Simulation summary

Crystal; Case; Theory; Remark; Result
OH/NH-terminated β-Si3N4(0001) with 6.0 OH nm⁻² and 6.0 NH nm⁻²; "F atom (bonded to Mo; accepting 2 H bonds from N) of intact adsorbed MoF6, surface concentration Γ = 0.67 nm⁻²"; r2SCAN on r2SCAN+rVV10 geometries; "the surface is metastable, as it has a lower form; a bond of the surface opens; less sure, as electrons probably drifted into a level that the hole pulls down"; "Bader charge of F with the core hole (hole charge included) 0.00 e; increase in the adsorbate's Bader electron population with the core hole (an overestimate of the charge transfer) 0.21"
hydroxylated (-111) surface of monoclinic HfO2 (2.3 terminal OH/nm², 2.3 bridging OH/nm², 2.3 H2O/nm²); F atom (bonded to 2 Hf of the surface) of reacted XeF2 (split into Xe (with no bond to the surface) and 2 × F (on Hf)), surface concentration Γ = 0.76 nm⁻²; r2SCAN on r2SCAN+rVV10 geometries; other products may be lower; "ground-state QTAIM charge of F -0.78 e; Bader charge of F with the core hole (hole charge included) -0.02 e; increase in the adsorbate's Bader electron population with the core hole (an overestimate of the charge transfer) 0.22"